the step Ru(acac)2(CO)2* → Ru(CH3C(O)CHC(CH2)O)(acac)(CO)2* + H* on the (10-15) face of ruthenium precovered by 10.6 B atoms per nm² (1.69 nm² cell, acac: acetylacetonate) was studied in r2SCAN+rVV10//rev-vdW-DF2 (remark: the same calculation in rev-vdW-DF2 missed its lab check on clean surfaces' barriers; the search may have missed a lower arrangement of the layer), where its E_TS relative to the gas-phase reactant equals -2.91 eV.